With DFT (PBEsol), we obtain for zinc-blende SiGe (F-43m) (+1% uniaxial strain along [110]) a theoretical smallest direct gap of 1.512 eV.